First-principles data

Compound & Symmetry & Method & Result \\
\hline
Al$_{3}$Mo$_{2}$ & C2/m & r2SCAN & E$_{form}$ -0.22 eV per atom \\
KLiS & P-6m2 & QSGW & calculated lowest direct band-gap energy E$_{dir}$ 5.180 eV \\
BeCs$_{2}$P$_{2}$Rb$_{2}$ & R$\bar{3}$m & PBEsol & effective mass of electrons 0.29 m₀ \\
KNa4CuO2Se & P4/mmm & HSE06 & V/N 21.0 Å³/atom \\